{"formula": "reaction Mo(C6H6)2* → Mo(cyclo[CCHCHCHCHCH])(C6H6)* + H* on Mo(110) precovered with 4.6 H per nm²", "case": "1.75 nm² of surface per periodic cell", "xc": "optB88-vdW//rev-vdW-DF2", "remark": "the same calculation in rev-vdW-DF2 missed its lab check on clean surfaces' barriers; any barrier to entering the layer is left out", "energy of the transition state relative to the gas-phase reactant [eV]": -0.98}
{"formula": "decomposition of SiH₃Cl* to SiH₂Cl* + H* over silicon-terminated tetragonal MoSi₂(112) with preadsorbed fluorine (14.5 atoms/nm²)", "case": "1.24 nm² of surface per periodic cell", "xc": "rev-vdW-DF2", "remark": "this method missed its lab check on clean surfaces' barriers; the layer has a lower arrangement that the search missed; the surface itself rearranges; the layer rearranges into a higher form than its reference, and a lower one may exist; may include a further rebuilding of the surface", "energy of the transition state relative to the gas-phase reactant [eV]": 1.04}
{"formula": "dissociation of adsorbed C₂H₂ into 2 adsorbed CH on Ir(111) at a B precoverage of 23.3 nm⁻²", "case": "1.03 nm² of surface per periodic cell", "xc": "RPBE//rev-vdW-DF2", "remark": "the saddle has no imaginary mode on a rigid slab; the surface itself rearranges; the layer rearranges into a higher form than its reference, and a lower one may exist; the search may have missed a lower arrangement of the layer", "energy of the transition state relative to the gas-phase reactant [eV]": -1.87}
{"formula": "reaction Ru(EtCp)(dmpd)* → Ru(CH3C(CH)CHC(CH2)CH3)(EtCp)* + H* on Ru(0001) precovered with 7.5 O per nm²", "case": "1.59 nm² cell, dmpd: 2,4-dimethylpentadienyl", "xc": "RPBE//rev-vdW-DF2", "remark": "any barrier to entering the layer is left out", "energy of the transition state relative to the gas-phase reactant [eV]": 1.99}
{"formula": "dissociation of adsorbed HCOOH into adsorbed HCOO and H on C-precovered Rh(111) (4.0 C atoms per nm²)", "case": "1.01 nm² of surface per periodic cell", "xc": "r2SCAN+rVV10//rev-vdW-DF2", "remark": "the same calculation in rev-vdW-DF2 missed its lab check on clean surfaces' barriers; any barrier to entering the layer is left out; the slab's lower magnetic state isn't used", "energy of the transition state relative to the gas-phase reactant [eV]": -0.30}
{"formula": "the reaction SiF2I2* → SiFI2* + F* on Si-terminated IrSi(011) (axes b < a < c)", "xc": "RPBE//rev-vdW-DF2", "remark": "only an estimate, as no saddle converged", "energy of the transition state relative to the gas-phase reactant [eV]": 0.96}
{"formula": "the reaction CH3CH2CH2CH3* → CH3CH2CH2CH2* + H* on Al/Rh-terminated RhAl(110)", "xc": "RPBE//rev-vdW-DF2", "energy of the transition state relative to the gas-phase reactant [eV]": 1.30}
{"formula": "the reaction CH3C(CH3)O* → CH3C(CH2)O* + H* on Cu(111)", "xc": "RPBE//rev-vdW-DF2", "energy of the transition state relative to the gas-phase reactant [eV]": 1.62}
{"formula": "reaction CoCp2* → Co(cyclo[CCHCHCHCH])(Cp)* + H* on Al/Co-terminated CoAl(110)", "xc": "optB88-vdW//rev-vdW-DF2", "remark": "the same calculation in rev-vdW-DF2 missed its lab check", "energy of the transition state relative to the gas-phase reactant [eV]": -1.12}
{"formula": "the reaction Al(hfac)I2* → Al(hfac)I* + I* on Al-terminated θ-CuAl2(001)", "case": "hfac: hexafluoroacetylacetonate", "xc": "optB88-vdW//rev-vdW-DF2", "remark": "the same calculation in rev-vdW-DF2 missed its lab check; an earlier saddle may be higher; the top lies below the separated reactants or products", "energy of the transition state relative to the gas-phase reactant [eV]": -3.27}
{"formula": "elementary step *Al(acac)Cl₂ → *AlCl₂ + *acac on NiAl(110) (Al/Ni-terminated)", "case": "acac: acetylacetonate", "xc": "RPBE//rev-vdW-DF2", "energy of the transition state relative to the gas-phase reactant [eV]": 1.32}
{"formula": "bond scission in SiCl₂* yielding SiCl* + Cl* on TiSi₂(111) (Strukturbericht C54, Si-terminated, 17.6 preadsorbed Si* per nm²)", "case": "1.36 nm² of surface per periodic cell", "xc": "rev-vdW-DF2", "remark": "this method missed its lab check on clean surfaces' barriers; the layer has a lower arrangement that the search missed; the surface itself rearranges; the layer rearranges into a lower form than its reference; the search may have missed a lower arrangement of the layer", "energy of the transition state relative to the gas-phase reactant [eV]": -2.11, "energy of the transition state less that on the clean surface, both relative to the gas [eV]": -0.64}
{"formula": "cleavage of fluorine from surface-bound SiCl₃F, with SiCl₃ and F both staying adsorbed, on NiSi₂(111) terminated by silicon", "xc": "RPBE//rev-vdW-DF2", "remark": "only an estimate, as no saddle converged", "energy of the transition state relative to the gas-phase reactant [eV]": 1.20}
{"formula": "cleavage of iodine from surface-bound SiI₄, with SiI₃ and I both staying adsorbed, on TaSi₂(101̄2) terminated by silicon", "xc": "RPBE//rev-vdW-DF2", "remark": "it probably has a faster way to split", "energy of the transition state relative to the gas-phase reactant [eV]": 0.47}
{"formula": "reaction Co(iPr-amd)2* → Co(CH3CH(CH2)NC(CH3)NCH(CH3)CH3)(iPr-amd)* + H* on Co/Si-terminated CoSi(100)", "case": "iPr-amd: N,N'-diisopropylacetamidinate", "xc": "r2SCAN+rVV10//rev-vdW-DF2", "remark": "the same calculation in rev-vdW-DF2 missed its lab check; the energy of spin polarization is rev-vdW-DF2's; may be bound too weakly, as this method favours another spin; the barrier may be too low, as DFT didn't follow the whole path; the slab's lower magnetic state isn't used", "energy of the transition state relative to the gas-phase reactant [eV]": -3.50}
{"formula": "the reaction CH3Cl* → CH3* + Cl* on Ni(111)", "xc": "RPBE//rev-vdW-DF2", "energy of the transition state relative to the gas-phase reactant [eV]": 0.78}